Simulation summary

MACE-MPA-0+D3(BJ) (machine-learned potential) gives AlAsGeSe (P3m1, #156) a formation energy of -0.33 eV per atom. HSE gives CaZnPH (R-3m, #166) a formation energy of -0.78 eV per atom. HSE predicts that SrAg2SeTe (P3m1) has a formation energy of -0.96 eV per atom. PBEsol+D3 predicts that KNaAg2Se2 (P-3m1, #164) has a formation energy of -0.61 eV per atom. r²SCAN predicts that ZnSnN2 (R3m) has a formation energy of 0.03 eV per atom. WC gives Na4PdPtSe4 (Cm) (remark: doubtful: it includes the strain energy of another functional's geometry) a formation energy of -0.79 eV per atom. MACE-MPA-0 (machine-learned potential) gives NbMoNi4Si6 (Pm, #6) (remark: doubtful: it relaxed to a cell whose proportions differ from the given one's by over 8%) a formation energy of -0.30 eV per atom. LDA gives Ti8Mo2NiPd (I4/mmm, #139) (remark: doubtful: it includes the strain energy of another functional's geometry) a formation energy of -0.20 eV per atom. GGA-PBEsol predicts that K6O2Se (P-31m, #162) has a formation energy of -1.05 eV per atom. GGA-PBEsol predicts that TiHf2CN2 (I4mm, #107) has a formation energy of -1.59 eV per atom. r²SCAN predicts that MgZn4S5 (R3m, #160) has a formation energy of -1.12 eV per atom. r²SCAN predicts that Pd7Sb (Fm-3m, #225) has a formation energy of -0.24 eV per atom. LDA gives CsTl2BiF6 (R3, #146) (remark: doubtful: it includes the strain energy of another functional's geometry) a formation energy of -2.28 eV per atom. Experiment gives SrCO3 (Pnma) a formation enthalpy of -290 kcal/mol (298 K). LDA gives post-aragonite SrCO3 (Pmmn, #59) (remark: doubtful: it includes the strain energy of another functional's geometry) a formation energy of -2.52 eV per atom. LAK predicts that LiLa2RuO6 (C2/m) (remark: not the ground state; doubtful: it includes the strain energy of another functional's geometry) has a formation energy of -2.81 eV per atom. MS2 predicts that AuAsTe (Cm, #8) (remark: doubtful: it includes the strain energy of another functional's geometry) has a formation energy of 0.00 eV per atom.